Simulation summary

Ba$_2$NbMoO$_6$ (barium niobium molybdenum oxide) [I4$_1$/amd], double counting: fixed, bands: r2scan, kelvin: 600; r²SCAN+DMFT at 600 K with a fixed double counting; share of the density of states projected onto magnetic ions at the poorer gap edge in dynamical mean-field theory (0 if there is no gap or a wide band sets it) 0.00 %
Mn2NbAl [Fm-3m], double counting: fixed, bands: r2scan, kelvin: 600; r²SCAN+DMFT at 600 K with a fixed double counting; share of the density of states projected onto magnetic ions at the poorer gap edge in dynamical mean-field theory (0 if there is no gap or a wide band sets it) 0.00 %
Nb$_3$CrMn$_2$AlSi$_2$ [Amm2], double counting: fixed, bands: r2scan, kelvin: 600; r²SCAN+DMFT at 600 K with a fixed double counting; share of the density of states projected onto magnetic ions at the poorer gap edge in dynamical mean-field theory (0 if there is no gap or a wide band sets it) 0.00 %
intermetallic NbCo$_2$ [Immm], double counting: fixed, bands: r2scan, kelvin: 600; r²SCAN+DMFT at 600 K with a fixed double counting; share of the density of states projected onto magnetic ions at the poorer gap edge in dynamical mean-field theory (0 if there is no gap or a wide band sets it) 0.00 %